We ran HSE06 on Gd$_2$CrO$_6$ [I-42m] and found that its magnetic moment per atom is 1.56 μB per atom.
We ran LDA on MnO (manganese monoxide) [P6$_3$mc] (at the lattice parameters of CdO) and found that its magnetic moment per atom is 2.50 μB per atom.